1. tetragonal Pb₂SSe₂Sn₂Te [P4/mmm], SL with (m, n) = (2, 2): DFT (PBEsol) ΔEf -0.43 eV/atom
2. TiWAl2Co2 [P-4m2], 2 + 2 superlattice: DFT (PBE) crystallographic density Dx 8.308 g cm⁻³, mean NN distance 2.490 angstrom, lattice constant a 4.879 angstrom, c 6.777 angstrom, average distance between Co and its 6 nearest neighbours 2.383 angstrom, average distance between Al and its 6 nearest neighbours 2.468 angstrom
3. orthorhombic GaSiSr [Pmna], SL with (m, n) = (2, 2): r2SCAN meta-GGA average distance between Ga and its 3 nearest neighbours 2.500 angstrom
4. Zn2SSe [P3m1]: r2SCAN meta-GGA calculated bandgap energy 2.09 eV
5. tetragonal Br₂ClCsSn [P4/mmm]: r2SCAN meta-GGA hole effective mass mh* harmonically averaged over directions 0.071 m₀
6. orthorhombic GeLa₂Pt₂Si [Imm2], SL with (m, n) = (1, 1): r2SCAN+rVV10 (remark: doubtful: it includes the strain energy of another functional's geometry) ΔEf -1.24 eV/atom
7. trigonal AsGaInP [P3m1]: DFT (PBEsol) (remark: doubtful: the gap is so narrow that the bands may be crossed or inverted) calculated bandgap energy 0.08 eV
8. CoBr₂ (cobalt bromide), 2D sheet, 2L, parallel orientation, Br eclipsing Br: LDA (VWN) maximum local spin moment 2.406 Bohr magnetons